Relaxed structures from a DFT study of these cases:
- a 2-atom Mn cluster on monolayer MoTe2
- a single Mn adatom on monolayer MoTe2
- a 3-atom Mn cluster on monolayer MoTe2
- a 4-atom Mn cluster on monolayer MoTe2
- a 5-atom Mn cluster on monolayer MoTe2
- a 6-atom Mn cluster on monolayer MoTe2

They can include metastable forms and reference structures, such as a clean host or a free molecule. Learned potentials proposed many of the starting structures, and made any amorphous part.

A slab (MnMo16Te32, net moment 3 μB), relaxed in r2SCAN+rVV10:
49
Lattice="14.1584 0 0 7.0792 12.2615 0 0 0 22.1" pbc="T T F"
Te 10.619 3.957 1.879
Te 6.966 10.283 1.879
Te 14.272 10.284 1.882
Te 1.757 1.021 1.991
Te 5.322 1.021 1.991
Te 8.849 1.023 2.008
Te 12.389 1.022 2.007
Te 3.54 4.087 2.029
Te 7.086 4.076 1.991
Te 14.151 4.076 1.991
Te 5.303 7.164 1.991
Te 15.934 7.163 1.991
Te 17.699 10.218 2.008
Te 8.827 7.14 2.06
Te 12.41 7.14 2.06
Te 10.618 10.242 2.059
Mo 10.62 0.001 3.794
Mo 3.539 0.067 3.794
Mo 5.343 3.046 3.794
Mo 15.896 3.047 3.794
Mo 8.878 3.068 3.794
Mo 12.358 3.068 3.794
Mo 10.62 5.776 3.794
Mo 7.02 6.096 3.794
Mo 14.216 6.097 3.794
Mo 17.698 6.17 3.794
Mn 10.618 8.174 3.796
Mo 5.326 9.22 3.794
Mo 15.913 9.22 3.794
Mo 8.542 9.374 3.794
Mo 12.694 9.373 3.794
Mo 7.066 12.233 3.794
Mo 14.172 12.237 3.794
Te 8.827 7.139 5.529
Te 12.41 7.14 5.53
Te 10.618 10.243 5.53
Te 1.756 1.022 5.597
Te 5.322 1.022 5.597
Te 8.85 1.023 5.58
Te 12.389 1.022 5.581
Te 3.54 4.087 5.559
Te 7.086 4.076 5.597
Te 14.152 4.075 5.597
Te 5.303 7.164 5.597
Te 15.935 7.164 5.597
Te 17.699 10.218 5.58
Te 10.619 3.957 5.709
Te 6.966 10.283 5.709
Te 14.272 10.284 5.706

A slab (MnMo16Te32, net moment 3 μB), relaxed in PBEsol:
49
Lattice="13.9651 0 0 6.9826 12.0942 0 0 0 21.7983" pbc="T T F"
Te 10.474 3.897 1.812
Te 6.866 10.145 1.812
Te 14.081 10.146 1.812
Te 1.732 1.004 1.928
Te 5.25 1.004 1.928
Te 8.728 1.008 1.945
Te 12.22 1.008 1.945
Te 6.992 4.021 1.928
Te 13.956 4.022 1.928
Te 5.233 7.068 1.928
Te 15.715 7.068 1.928
Te 17.457 10.078 1.945
Te 3.491 4.031 1.972
Te 8.724 7.052 2.02
Te 12.224 7.052 2.02
Te 10.474 10.084 2.02
Mo 10.474 0 3.741
Mo 3.491 0.068 3.742
Mo 5.274 3.002 3.741
Mo 8.758 3.026 3.742
Mo 12.189 3.025 3.742
Mo 15.674 3.002 3.741
Mo 10.474 5.678 3.744
Mo 6.923 6.013 3.742
Mo 14.024 6.013 3.742
Mo 17.456 6.09 3.741
Mo 5.254 9.096 3.742
Mo 15.694 9.096 3.742
Mo 8.408 9.255 3.744
Mo 12.539 9.255 3.744
Mo 6.969 12.067 3.742
Mo 13.979 12.067 3.742
Mn 10.474 8.063 3.754
Te 8.728 1.008 5.538
Te 12.22 1.008 5.538
Te 3.491 4.031 5.511
Te 8.72 7.05 5.47
Te 12.228 7.05 5.47
Te 10.474 10.088 5.47
Te 17.456 10.079 5.538
Te 1.732 1.006 5.555
Te 5.251 1.006 5.555
Te 6.991 4.021 5.555
Te 13.956 4.021 5.555
Te 5.232 7.068 5.555
Te 15.716 7.068 5.555
Te 10.474 3.895 5.673
Te 6.865 10.146 5.673
Te 14.083 10.147 5.672

A slab (MnMo16Te32, net moment 3 μB), relaxed in rev-vdW-DF2:
49
Lattice="14.1524 0 0 7.0762 12.2564 0 0 0 22.0907" pbc="T T F"
Te 10.614 3.956 1.858
Te 6.964 10.278 1.858
Te 14.264 10.278 1.857
Te 1.757 1.018 1.973
Te 5.32 1.018 1.973
Te 8.845 1.021 1.991
Te 12.384 1.021 1.99
Te 3.538 4.085 2.015
Te 7.085 4.077 1.973
Te 14.143 4.077 1.973
Te 5.304 7.162 1.973
Te 15.925 7.162 1.973
Te 17.69 10.213 1.991
Te 8.84 7.146 2.058
Te 12.389 7.147 2.058
Te 10.614 10.22 2.057
Mo 10.614 0 3.792
Mo 3.538 0.065 3.793
Mo 5.343 3.043 3.792
Mo 15.886 3.043 3.792
Mo 8.876 3.066 3.792
Mo 12.353 3.066 3.792
Mo 10.615 5.765 3.793
Mo 7.02 6.096 3.793
Mo 14.209 6.096 3.792
Mo 17.69 6.17 3.792
Mn 10.615 8.171 3.803
Mo 5.325 9.218 3.792
Mo 15.903 9.219 3.792
Mo 8.531 9.374 3.793
Mo 12.698 9.374 3.794
Mo 7.062 12.229 3.792
Mo 14.166 12.228 3.792
Te 8.836 7.144 5.533
Te 12.393 7.144 5.533
Te 10.614 10.225 5.533
Te 1.756 1.018 5.61
Te 5.32 1.019 5.61
Te 8.845 1.021 5.593
Te 12.383 1.021 5.594
Te 3.538 4.086 5.568
Te 7.085 4.076 5.611
Te 14.144 4.076 5.61
Te 5.303 7.162 5.611
Te 15.925 7.162 5.611
Te 17.69 10.213 5.593
Te 10.614 3.954 5.727
Te 6.962 10.279 5.727
Te 14.266 10.279 5.728

A slab (Mn2Mo16Te32), relaxed in r2SCAN+rVV10:
50
Lattice="14.1584 0 0 7.0792 12.2615 0 0 0 22.1" pbc="T T F"
Te 10.619 3.86 1.743
Te 8.824 0.993 1.936
Te 12.413 0.993 1.936
Te 7.034 10.23 1.903
Te 14.203 10.23 1.903
Te 1.785 1.005 1.955
Te 5.294 1.005 1.955
Te 3.54 4.075 1.97
Te 7.079 4.117 1.968
Te 14.159 4.117 1.968
Te 5.328 7.161 1.972
Te 15.91 7.161 1.972
Te 17.698 10.195 1.963
Te 8.878 7.14 2.21
Te 12.36 7.14 2.211
Te 10.619 10.156 2.18
Mo 8.856 3.043 3.718
Mo 12.382 3.043 3.718
Mo 10.619 5.626 3.721
Mo 17.698 6.153 3.734
Mo 7.082 12.237 3.745
Mo 14.155 12.237 3.745
Mo 17.698 12.254 3.723
Mo 3.54 0.057 3.8
Mo 5.338 3.047 3.751
Mo 15.9 3.047 3.75
Mo 6.995 6.115 3.836
Mo 14.243 6.116 3.836
Mo 15.918 9.225 3.778
Mo 19.478 9.225 3.778
Mo 8.578 9.372 3.899
Mo 12.66 9.373 3.899
Mn 10.619 8.053 4.28
Te 8.838 1.002 5.507
Te 12.4 1.002 5.507
Te 3.54 4.078 5.513
Te 17.698 10.244 5.548
Te 1.747 1.042 5.566
Te 5.332 1.042 5.566
Te 7.093 4.051 5.561
Te 14.145 4.051 5.561
Te 5.212 7.169 5.58
Te 16.026 7.169 5.58
Te 10.619 10.317 5.643
Te 10.619 3.762 5.676
Te 6.911 10.364 5.7
Te 14.327 10.364 5.7
Te 8.403 7.391 5.868
Te 12.835 7.391 5.868
Mn 10.619 6.264 6.126

A slab (Mn2Mo16Te32), relaxed in r2SCAN+rVV10:
50
Lattice="14.1584 0 0 7.0792 12.2615 0 0 0 22.1" pbc="T T F"
Te 10.619 3.967 1.883
Te 6.975 10.278 1.883
Te 14.263 10.278 1.884
Te 8.854 1.019 2.006
Te 12.383 1.019 2.005
Te 1.731 1.054 1.98
Te 5.349 1.056 1.98
Te 7.07 4.036 1.98
Te 14.167 4.037 1.98
Te 3.54 4.087 2.028
Te 8.623 7.022 1.963
Te 12.613 7.023 1.963
Te 5.261 7.17 1.98
Te 15.977 7.17 1.98
Te 17.698 10.224 2.006
Te 10.62 10.478 1.963
Mn 10.618 8.174 2.69
Mo 10.619 0 3.795
Mo 3.541 0.18 3.794
Mo 5.341 3.047 3.795
Mo 15.896 3.047 3.794
Mo 8.873 3.064 3.794
Mo 12.364 3.065 3.794
Mo 10.619 5.788 3.793
Mo 6.922 6.04 3.795
Mo 14.315 6.041 3.794
Mo 17.698 6.168 3.795
Mo 5.321 9.217 3.794
Mo 15.917 9.217 3.795
Mo 8.553 9.368 3.793
Mo 12.684 9.367 3.793
Mo 7.066 12.241 3.794
Mo 14.171 12.242 3.795
Mn 10.618 8.174 4.896
Te 8.854 1.019 5.583
Te 12.384 1.019 5.584
Te 1.731 1.055 5.608
Te 5.349 1.055 5.609
Te 7.071 4.037 5.609
Te 14.168 4.037 5.608
Te 3.539 4.087 5.562
Te 8.624 7.023 5.625
Te 12.613 7.023 5.624
Te 5.261 7.171 5.609
Te 15.976 7.17 5.609
Te 17.698 10.223 5.583
Te 10.619 10.477 5.625
Te 10.619 3.968 5.705
Te 6.976 10.277 5.705
Te 14.261 10.277 5.704

A slab (Mn2Mo16Te32, net moment 6 μB), relaxed in r2SCAN+rVV10:
50
Lattice="14.1584 0 0 7.0792 12.2615 0 0 0 22.1" pbc="T T F"
Te 1.653 1.087 1.911
Te 8.916 1.085 1.906
Te 10.597 3.997 1.906
Te 14.123 3.97 1.877
Te 6.964 10.286 1.911
Te 17.782 10.308 1.878
Te 12.361 1.038 2.023
Te 3.495 4.104 2.017
Te 7.07 4.093 2.014
Te 12.348 6.981 1.953
Te 5.273 7.183 2.017
Te 10.446 10.318 2.038
Te 14.285 10.338 1.953
Te 5.29 1.008 2.074
Te 8.853 7.177 2.073
Te 15.813 7.219 2.088
Mo 10.58 0.008 3.794
Mo 14.138 0.012 3.794
Mo 3.277 0.179 3.794
Mo 7.308 0.151 3.794
Mo 8.894 3.039 3.794
Mo 5.284 3.089 3.794
Mo 12.363 3.095 3.794
Mo 15.827 3.066 3.794
Mo 14.052 5.775 3.794
Mo 10.602 5.857 3.794
Mo 7.047 6.143 3.794
Mo 17.655 6.156 3.794
Mn 11.026 8.406 3.794
Mo 13.819 8.37 3.794
Mo 8.563 9.334 3.794
Mo 19.416 9.284 3.794
Mo 16.182 9.467 3.794
Mn 12.392 10.773 3.794
Te 5.29 1.008 5.515
Te 8.853 7.177 5.515
Te 15.813 7.219 5.5
Te 10.446 10.318 5.55
Te 12.361 1.038 5.565
Te 3.495 4.104 5.571
Te 7.07 4.093 5.574
Te 12.348 6.982 5.635
Te 5.273 7.183 5.571
Te 14.285 10.338 5.635
Te 1.653 1.088 5.678
Te 8.916 1.085 5.683
Te 10.597 3.997 5.682
Te 14.123 3.97 5.711
Te 6.964 10.286 5.677
Te 17.782 10.308 5.711

A slab (Mn2Mo16Te32), relaxed in PBEsol:
50
Lattice="13.9651 0 0 6.9826 12.0942 0 0 0 21.7983" pbc="T T F"
Te 10.474 3.67 1.564
Te 8.688 0.95 1.895
Te 1.763 0.967 1.925
Te 5.22 0.967 1.926
Te 12.26 0.95 1.895
Te 3.492 3.99 1.901
Te 6.965 4.056 1.904
Te 13.983 4.056 1.903
Te 5.246 7.087 1.914
Te 15.701 7.087 1.914
Te 6.942 10.101 1.884
Te 14.005 10.101 1.884
Te 17.456 10.071 1.907
Te 8.709 7.069 2.041
Te 12.238 7.068 2.042
Te 10.474 10.008 2.165
Mo 10.473 5.532 3.419
Mo 8.742 3.013 3.637
Mo 12.206 3.014 3.637
Mo 5.263 2.993 3.705
Mo 15.685 2.993 3.705
Mo 3.491 6.045 3.658
Mo 15.722 9.119 3.747
Mo 19.191 9.119 3.747
Mo 6.988 12.077 3.742
Mo 13.96 12.077 3.742
Mo 17.456 12.089 3.692
Mo 3.491 0.059 3.795
Mo 6.909 6.047 3.769
Mo 14.039 6.047 3.769
Mn 10.473 7.836 3.905
Mo 8.407 9.176 3.889
Mo 12.541 9.176 3.889
Mn 10.473 6.641 5.37
Te 8.743 1.047 5.482
Te 12.205 1.048 5.482
Te 3.491 4.017 5.472
Te 7.007 4.008 5.502
Te 10.474 3.959 5.531
Te 13.941 4.008 5.502
Te 5.119 7.058 5.517
Te 15.829 7.058 5.517
Te 10.474 10.07 5.54
Te 17.457 10.124 5.545
Te 1.725 1.029 5.569
Te 5.258 1.029 5.569
Te 6.799 10.228 5.693
Te 14.148 10.227 5.693
Te 8.203 7.273 5.905
Te 12.745 7.272 5.905

A slab (Mn2Mo16Te32), relaxed in rev-vdW-DF2:
50
Lattice="14.1524 0 0 7.0762 12.2564 0 0 0 22.0907" pbc="T T F"
Te 10.614 3.728 1.596
Te 8.805 0.965 1.942
Te 12.424 0.965 1.942
Te 3.538 4.048 1.946
Te 7.057 4.109 1.949
Te 14.171 4.109 1.949
Te 7.039 10.234 1.935
Te 14.19 10.234 1.935
Te 1.786 0.981 1.971
Te 5.29 0.981 1.971
Te 5.313 7.181 1.958
Te 15.916 7.181 1.958
Te 17.691 10.207 1.953
Te 8.82 7.156 2.074
Te 12.409 7.156 2.074
Te 10.614 10.148 2.196
Mo 10.614 5.617 3.456
Mo 8.864 3.058 3.685
Mo 12.365 3.059 3.685
Mo 3.538 6.127 3.714
Mo 17.691 12.251 3.743
Mo 3.538 0.054 3.844
Mo 5.331 3.034 3.757
Mo 15.898 3.034 3.757
Mo 7 6.13 3.82
Mo 14.229 6.13 3.82
Mo 15.933 9.239 3.797
Mo 19.448 9.239 3.797
Mo 7.081 12.24 3.794
Mo 14.148 12.24 3.793
Mn 10.614 7.949 3.932
Mo 8.531 9.294 3.942
Mo 12.697 9.294 3.942
Mn 10.614 6.747 5.406
Te 8.861 1.064 5.537
Te 12.368 1.064 5.537
Te 3.538 4.071 5.532
Te 1.751 1.041 5.625
Te 5.326 1.041 5.625
Te 10.614 4.026 5.582
Te 7.1 4.064 5.556
Te 14.129 4.064 5.556
Te 5.191 7.153 5.575
Te 16.038 7.153 5.575
Te 10.614 10.208 5.604
Te 17.691 10.259 5.602
Te 6.898 10.36 5.747
Te 14.331 10.36 5.747
Te 8.324 7.358 5.972
Te 12.905 7.358 5.972

A slab (Mn2Mo16Te32), relaxed in PBEsol:
50
Lattice="13.9651 0 0 6.9826 12.0942 0 0 0 21.7983" pbc="T T F"
Te 10.474 3.897 1.808
Te 6.866 10.146 1.808
Te 14.081 10.146 1.808
Te 1.705 1.031 1.923
Te 5.278 1.031 1.923
Te 8.737 1.002 1.936
Te 12.21 1.002 1.936
Te 6.983 3.985 1.923
Te 13.965 3.985 1.924
Te 8.544 6.948 1.937
Te 12.404 6.948 1.937
Te 5.197 7.079 1.923
Te 15.751 7.079 1.923
Te 17.456 10.089 1.936
Te 10.474 10.292 1.938
Te 3.491 4.031 1.966
Mn 10.474 8.063 2.852
Mo 10.474 0 3.741
Mo 3.491 0.161 3.742
Mo 5.267 3.006 3.742
Mo 8.76 3.008 3.742
Mo 12.188 3.008 3.742
Mo 15.68 3.006 3.742
Mo 10.474 5.665 3.743
Mo 6.844 5.967 3.742
Mo 14.104 5.967 3.742
Mo 17.456 6.082 3.742
Mo 15.709 9.106 3.742
Mo 19.204 9.106 3.742
Mo 8.397 9.261 3.743
Mo 12.55 9.261 3.743
Mo 13.994 12.075 3.742
Mo 20.919 12.075 3.742
Mn 10.474 8.063 4.659
Te 8.738 1.002 5.547
Te 12.21 1.002 5.548
Te 3.491 4.032 5.518
Te 17.456 10.089 5.547
Te 1.704 1.032 5.561
Te 5.278 1.032 5.561
Te 6.983 3.984 5.56
Te 13.965 3.984 5.56
Te 8.539 6.946 5.552
Te 12.408 6.946 5.552
Te 5.196 7.079 5.56
Te 15.752 7.079 5.561
Te 10.474 10.296 5.552
Te 10.474 3.896 5.676
Te 6.865 10.146 5.676
Te 14.082 10.146 5.676

A slab (Mn2Mo16Te32), relaxed in rev-vdW-DF2:
50
Lattice="14.1524 0 0 7.0762 12.2564 0 0 0 22.0907" pbc="T T F"
Te 10.614 3.953 1.852
Te 6.962 10.28 1.852
Te 14.267 10.28 1.852
Te 1.731 1.045 1.969
Te 5.346 1.045 1.969
Te 8.854 1.017 1.983
Te 12.375 1.016 1.983
Te 7.075 4.04 1.969
Te 14.154 4.04 1.969
Te 3.538 4.086 2.011
Te 8.663 7.044 1.973
Te 12.566 7.045 1.973
Te 5.267 7.171 1.969
Te 15.961 7.171 1.969
Te 17.69 10.223 1.983
Te 10.615 10.424 1.973
Mn 10.614 8.171 2.882
Mo 10.614 0 3.792
Mo 3.538 0.155 3.793
Mo 5.338 3.046 3.793
Mo 15.891 3.046 3.793
Mo 8.877 3.051 3.792
Mo 12.352 3.051 3.792
Mo 10.614 5.746 3.792
Mo 6.942 6.051 3.793
Mo 14.287 6.051 3.793
Mo 17.69 6.164 3.793
Mo 15.917 9.226 3.792
Mo 19.464 9.226 3.792
Mo 8.514 9.383 3.793
Mo 12.714 9.384 3.792
Mo 14.179 12.236 3.792
Mo 21.202 12.236 3.792
Mn 10.614 8.171 4.697
Te 1.731 1.045 5.617
Te 5.346 1.045 5.617
Te 8.854 1.017 5.602
Te 12.375 1.016 5.602
Te 7.075 4.04 5.617
Te 14.154 4.04 5.617
Te 3.538 4.086 5.575
Te 8.664 7.045 5.611
Te 12.564 7.045 5.612
Te 5.267 7.171 5.617
Te 15.961 7.171 5.617
Te 17.69 10.223 5.602
Te 10.614 10.422 5.611
Te 10.614 3.953 5.732
Te 6.961 10.28 5.732
Te 14.267 10.28 5.732

A slab (Mn3Mo16Te32, net moment 3 μB), relaxed in r2SCAN+rVV10:
51
Lattice="14.1584 0 0 7.0792 12.2615 0 0 0 22.1" pbc="T T F"
Te 5.31 0.984 1.944
Te 15.898 7.188 1.918
Te 1.781 1.035 2.015
Te 8.844 1.01 1.991
Te 12.389 1.022 2.02
Te 7.086 4.076 2.001
Te 10.633 4.083 2.027
Te 5.308 7.138 2.02
Te 8.866 7.156 1.98
Te 12.371 7.164 1.961
Te 7.078 10.225 1.992
Te 10.617 10.228 1.994
Te 14.148 10.217 1.977
Te 17.686 10.22 1.99
Te 3.57 4.108 2.074
Te 14.168 4.08 2.07
Mo 0.013 0 3.799
Mo 3.575 0.01 3.796
Mo 5.375 2.929 3.793
Mo 1.796 3.021 3.838
Mo 8.846 3.033 3.793
Mo 12.364 3.03 3.836
Mo 7.138 6.131 3.792
Mo 10.634 6.168 3.795
Mo 14.16 6.234 3.763
Mo 17.575 6.257 3.794
Mo 8.849 9.191 3.784
Mo 12.388 9.189 3.774
Mo 15.903 9.181 3.775
Mo 19.462 9.213 3.782
Mo 14.134 12.249 3.784
Mo 17.674 12.252 3.796
Te 3.639 4.133 5.537
Te 12.376 0.94 5.606
Te 1.792 0.95 5.619
Te 5.327 0.973 5.639
Te 8.826 1 5.591
Te 7.088 4.076 5.58
Te 10.569 4.109 5.59
Te 14.167 4.204 5.602
Te 5.313 7.155 5.555
Te 8.859 7.172 5.599
Te 12.387 7.182 5.597
Te 15.878 7.206 5.642
Te 7.077 10.191 5.579
Te 10.63 10.204 5.571
Te 14.148 10.215 5.572
Te 17.674 10.196 5.573
Mn 1.833 3.062 7.346
Mn 12.411 3.001 7.401
Mn 14.188 4.624 8.405

A slab (Mn3Mo16Te32, net moment 15 μB), relaxed in r2SCAN+rVV10:
51
Lattice="14.1584 0 0 7.0792 12.2615 0 0 0 22.1" pbc="T T F"
Te 1.772 1.023 2.007
Te 5.309 1.018 2.005
Te 8.847 1.023 2.007
Te 12.389 1.027 2.024
Te 3.536 4.089 2.005
Te 7.083 4.089 2.006
Te 10.616 4.064 1.973
Te 14.161 4.064 1.973
Te 5.31 7.15 2.007
Te 8.828 7.162 1.973
Te 12.389 7.152 2.016
Te 15.949 7.162 1.973
Te 7.084 10.215 2.024
Te 10.6 10.232 1.973
Te 14.177 10.232 1.973
Te 17.694 10.215 2.024
Mo 0.011 0.006 3.809
Mo 10.608 0.006 3.809
Mo 5.309 3.065 3.794
Mo 8.854 3.068 3.796
Mo 12.389 3.099 3.8
Mo 15.924 3.068 3.797
Mo 7.084 6.134 3.796
Mo 10.539 6.085 3.755
Mo 14.238 6.085 3.755
Mo 17.694 6.133 3.796
Mo 5.309 9.184 3.809
Mo 8.878 9.18 3.8
Mo 15.9 9.18 3.8
Mo 12.388 9.288 3.755
Mo 10.619 12.256 3.797
Mo 14.158 12.256 3.796
Te 12.388 7.152 5.448
Te 1.779 1.027 5.597
Te 5.31 1.028 5.593
Te 8.839 1.027 5.597
Te 12.389 1.032 5.59
Te 3.545 4.084 5.593
Te 7.074 4.084 5.592
Te 10.615 4.095 5.617
Te 14.162 4.095 5.618
Te 5.309 7.142 5.597
Te 8.853 7.146 5.617
Te 15.924 7.146 5.617
Te 7.088 10.213 5.59
Te 10.627 10.218 5.618
Te 14.15 10.218 5.617
Te 17.69 10.213 5.59
Mn 10.983 6.341 7.728
Mn 13.792 6.341 7.727
Mn 12.387 8.774 7.727

A slab (Mn3Mo16Te32, net moment 15 μB), relaxed in r2SCAN+rVV10:
51
Lattice="14.1584 0 0 7.0792 12.2615 0 0 0 22.1" pbc="T T F"
Te 1.769 1.028 2.024
Te 5.311 1.023 2.007
Te 8.849 1.018 2.006
Te 12.386 1.024 2.007
Te 3.543 4.063 1.971
Te 7.076 4.089 2.006
Te 10.623 4.089 2.007
Te 14.155 4.063 1.972
Te 8.849 7.149 2.007
Te 5.332 7.161 1.972
Te 12.366 7.162 1.972
Te 15.928 7.152 2.018
Te 7.074 10.215 2.024
Te 10.624 10.215 2.024
Te 14.139 10.233 1.971
Te 17.717 10.233 1.972
Mo 3.551 0.007 3.809
Mo 14.146 0.007 3.809
Mo 5.304 3.068 3.796
Mo 8.85 3.066 3.795
Mo 12.394 3.068 3.797
Mo 15.929 3.101 3.8
Mo 3.624 6.081 3.754
Mo 7.075 6.134 3.797
Mo 10.624 6.134 3.797
Mo 14.074 6.082 3.755
Mo 8.849 9.182 3.809
Mo 12.42 9.179 3.8
Mo 19.437 9.178 3.8
Mo 15.928 9.294 3.755
Mo 14.158 12.256 3.797
Mo 17.699 12.256 3.797
Te 15.928 7.152 5.435
Te 1.77 1.032 5.59
Te 5.318 1.027 5.597
Te 8.849 1.028 5.593
Te 12.379 1.027 5.598
Te 3.544 4.094 5.62
Te 7.085 4.084 5.592
Te 10.614 4.084 5.592
Te 14.155 4.094 5.62
Te 5.305 7.145 5.619
Te 8.849 7.142 5.598
Te 12.393 7.146 5.619
Te 7.071 10.213 5.59
Te 10.628 10.213 5.59
Te 14.166 10.218 5.62
Te 17.69 10.218 5.619
Mn 14.52 6.342 7.708
Mn 17.329 6.343 7.715
Mn 15.926 8.775 7.71

A slab (Mn3Mo16Te32, net moment 3 μB), relaxed in r2SCAN+rVV10:
51
Lattice="14.1584 0 0 7.0792 12.2615 0 0 0 22.1" pbc="T T F"
Te 1.742 1.047 1.924
Te 5.329 1.041 1.915
Te 8.842 1.002 1.94
Te 10.615 3.963 1.881
Te 14.229 10.239 1.877
Te 7.009 10.251 1.881
Te 12.397 1.016 1.959
Te 3.533 4.09 1.953
Te 7.088 4.097 1.96
Te 14.144 4.114 1.987
Te 5.311 7.168 1.965
Te 15.92 7.162 1.983
Te 17.699 10.197 1.963
Te 8.769 7.091 2.083
Te 12.462 7.075 2.136
Te 10.62 10.281 2.063
Mn 10.609 8.134 3.463
Mo 3.537 0.153 3.737
Mo 8.844 3.025 3.745
Mo 5.335 3.058 3.729
Mo 15.896 3.059 3.742
Mo 17.705 6.154 3.733
Mo 7.084 12.237 3.745
Mo 14.153 12.236 3.731
Mo 17.695 12.244 3.736
Mo 12.384 3.043 3.765
Mo 6.976 6.092 3.817
Mo 15.922 9.222 3.778
Mo 19.479 9.221 3.774
Mo 8.55 9.38 3.837
Mo 12.682 9.379 3.836
Mo 10.57 5.724 3.866
Mo 14.273 6.093 3.862
Te 8.824 0.967 5.52
Te 12.404 0.972 5.526
Te 1.74 1.071 5.549
Te 5.341 1.07 5.538
Te 3.544 4.082 5.505
Te 7.065 4.034 5.564
Te 14.168 4.032 5.59
Te 5.226 7.169 5.573
Te 16.05 7.175 5.585
Mn 10.655 8.154 5.566
Te 17.701 10.233 5.557
Te 10.611 10.549 5.645
Te 10.604 3.696 5.699
Te 6.95 10.313 5.705
Te 14.286 10.322 5.697
Te 8.437 7.155 5.93
Te 12.88 7.197 6.032
Mn 10.672 6.019 6.626

A slab (Mn3Mo16Te32, net moment 3 μB), relaxed in r2SCAN+rVV10:
51
Lattice="14.1584 0 0 7.0792 12.2615 0 0 0 22.1" pbc="T T F"
Te 7.08 3.963 1.798
Te 12.481 7.205 1.839
Te 6.976 10.277 1.806
Te 1.742 0.99 1.903
Te 5.328 0.974 1.867
Te 12.346 1.047 1.888
Te 3.574 4.09 1.893
Te 14.139 4.126 1.903
Te 15.957 7.181 1.886
Te 8.841 1.026 1.967
Te 10.548 4.1 2.005
Te 5.338 7.222 1.961
Te 10.66 10.153 1.985
Te 14.157 10.195 1.982
Te 17.714 10.227 1.982
Te 8.837 7.165 2.658
Mo 15.927 3.071 3.646
Mo 3.576 0.024 3.675
Mo 10.625 0.029 3.749
Mo 5.348 2.999 3.675
Mo 12.396 3.045 3.697
Mo 14.2 6.191 3.708
Mo 17.679 6.15 3.681
Mo 15.947 9.176 3.75
Mo 14.144 12.255 3.742
Mo 21.152 12.251 3.694
Mo 8.716 3.025 3.819
Mo 6.742 5.719 3.755
Mo 11.123 6.068 3.822
Mo 12.472 9.091 3.834
Mo 19.519 9.315 3.823
Mo 8.65 9.695 3.78
Mn 8.861 5.641 5.037
Mn 7.586 7.89 5.09
Mn 10.151 7.944 5.169
Te 1.751 1.047 5.431
Te 3.534 4.06 5.433
Te 5.286 1.013 5.514
Te 12.391 1.056 5.528
Te 14.199 4.088 5.455
Te 15.975 7.133 5.528
Te 8.833 0.978 5.567
Te 10.714 3.965 5.627
Te 5.184 7.124 5.601
Te 14.205 10.227 5.563
Te 17.678 10.251 5.559
Te 10.667 10.396 5.601
Te 6.952 3.902 5.739
Te 12.629 7.144 5.786
Te 6.979 10.403 5.771
Te 8.792 7.099 7.243

A slab (Mn3Mo16Te32, net moment 3 μB), relaxed in PBEsol:
51
Lattice="13.9651 0 0 6.9826 12.0942 0 0 0 21.7983" pbc="T T F"
Te 10.47 3.982 1.831
Te 14.006 10.106 1.831
Te 1.762 0.997 1.95
Te 5.247 1.006 1.94
Te 6.989 4.023 1.94
Te 13.959 3.97 1.872
Te 5.255 7.046 1.95
Te 8.702 7.061 1.927
Te 15.761 7.09 1.872
Te 6.971 10.085 1.949
Te 10.456 10.098 1.927
Te 8.7 1.024 2.006
Te 12.218 1.023 1.989
Te 3.491 4.031 1.982
Te 12.207 7.063 1.973
Te 17.442 10.072 1.989
Mo 14.132 5.951 3.645
Mo 15.671 3.012 3.746
Mo 10.344 5.867 3.692
Mo 17.447 6.087 3.746
Mo 12.311 9.273 3.693
Mo 3.525 0.015 3.755
Mo 10.467 0.004 3.77
Mo 5.267 3.006 3.76
Mo 8.762 3.112 3.755
Mo 12.187 3.116 3.75
Mo 6.987 6.011 3.755
Mo 5.254 9.05 3.763
Mo 8.719 9.076 3.751
Mo 15.614 9.052 3.751
Mo 13.905 12.021 3.755
Mo 7.009 12.089 3.764
Te 12.24 7.043 5.123
Te 8.69 1.03 5.519
Te 12.223 1.038 5.534
Te 3.489 4.032 5.527
Te 17.432 10.06 5.534
Te 1.768 1.012 5.563
Te 5.24 1.008 5.59
Te 6.984 4.028 5.59
Te 13.957 4.051 5.593
Te 5.245 7.034 5.563
Te 8.727 7.069 5.579
Te 15.69 7.051 5.593
Te 6.975 10.082 5.569
Te 10.461 10.073 5.579
Te 10.493 4.046 5.699
Te 13.962 10.055 5.699
Mn 10.802 6.356 7.199
Mn 12.116 8.633 7.198
Mn 13.378 6.386 7.378

A slab (Mn3Mo16Te32, net moment 15 μB), relaxed in rev-vdW-DF2:
51
Lattice="14.1524 0 0 7.0762 12.2564 0 0 0 22.0907" pbc="T T F"
Te 10.609 4.056 1.942
Te 14.158 4.055 1.941
Te 8.817 7.16 1.942
Te 15.95 7.16 1.941
Te 10.591 10.233 1.942
Te 14.175 10.233 1.942
Te 1.775 1.024 1.996
Te 5.307 1.017 1.994
Te 8.84 1.024 1.997
Te 12.383 1.03 2.012
Te 3.535 4.088 1.994
Te 7.08 4.088 1.995
Te 5.307 7.144 1.996
Te 12.384 7.149 2.017
Te 7.083 10.21 2.012
Te 17.683 10.21 2.012
Mo 10.494 6.059 3.747
Mo 14.274 6.058 3.746
Mo 12.383 9.331 3.747
Mo 0.013 0.008 3.809
Mo 10.601 0.008 3.809
Mo 5.307 3.064 3.797
Mo 8.857 3.072 3.798
Mo 12.384 3.114 3.796
Mo 15.91 3.072 3.798
Mo 7.089 6.135 3.798
Mo 17.678 6.135 3.798
Mo 5.307 9.177 3.809
Mo 8.888 9.168 3.796
Mo 15.878 9.167 3.796
Mo 10.616 12.242 3.798
Mo 14.151 12.242 3.798
Te 12.386 7.149 5.357
Te 1.78 1.028 5.611
Te 5.307 1.026 5.61
Te 8.834 1.028 5.612
Te 12.383 1.037 5.601
Te 3.542 4.083 5.61
Te 7.072 4.083 5.61
Te 10.614 4.09 5.65
Te 14.154 4.09 5.65
Te 5.307 7.137 5.612
Te 15.918 7.146 5.65
Te 7.089 10.207 5.601
Te 10.618 10.212 5.65
Te 17.677 10.206 5.601
Te 8.849 7.147 5.65
Te 14.148 10.212 5.65
Mn 11.007 6.361 7.608
Mn 13.749 6.364 7.62
Mn 12.38 8.737 7.605
